| Formula | Space group | System | Theory | Remark | Result |
|---|---|---|---|---|---|
| Bi2Pd | Fm-3m | (110) surface, 7.2 Å film | r2SCAN+SOC | - | density of states N(E) averaged over approximately EF ± 0.2 eV 0.382 states/eV per atom |
| Al5Si | P-62m | (10-10) face, 4.2 Å thick film | LDA | - | calculated electronic band gap 0.00 eV |
| Ru3Ga2Al | Cmmm | (010) surface, 19.0 Å film | r2SCAN+SOC | - | density of states N(E) averaged over approximately EF ± 0.2 eV 0.900 states/eV per atom |
| Ir2PdGa3 | P4/mmm | - | r2SCAN | - | E_form -0.49 eV per atom |
| Mg3Zr2 | R-3m | (10-11) face, 11.0 Å thick film | r2SCAN | - | avg. NN distance rNN 3.051 Å; slab thickness d between the centres of the outermost atoms 10.38 Å; shortest nearest-neighbor distance 2.938 Å |
| α-YSF | P4/nmm | - | optPBE-vdW | - | calculated maximum bandgap in the neighbourhood of the Fermi energy 1.402 eV; calculated energy separation between the highest filled and lowest empty states 1.402 eV |
| KAlS2 | C2/c | neutral S vacancy, 32-atom cell | HSE06 | - | calculated maximum bandgap in the neighbourhood of the Fermi energy 3.275 eV; calculated energy separation between the highest filled and lowest empty states 3.275 eV |
| SnGe11 | P-4m2 | neutral v_Ge (site 1 of 6), 24-atom simulation cell, Ge-rich chemical potentials | MACE-MPA-0 (machine-learned potential) | - | energy of formation 2.03 eV |
| Sc2FeAu | P4/mmm | neutral Fe_Au, 32-atom supercell, referenced to the pure elements | TM | doubtful: it includes the strain energy of another functional's geometry | energy of formation 2.46 eV |
| HfZn2Ga2 | Cmcm | (001) face, 7.7 Å thick film | HSE06 | - | density of states N(E) averaged over approximately EF ± 0.2 eV 0.355 states/eV per atom |
| LiCaN | P4_2/mmc | neutral v_N, 24-atom supercell, referenced to the pure elements | r2SCAN | - | energy of formation 3.38 eV |
| TaNb2CN2 | P3m1 | B_C (site 1 of 2), 1 out of 8 | r2SCAN | - | lattice parameter a 3.010 Å; c-axis length 16.57 Å; average nearest-neighbor distance at the 6-coordinate dopant site 2.206 Å; relative change in volume per atom 0.392 % |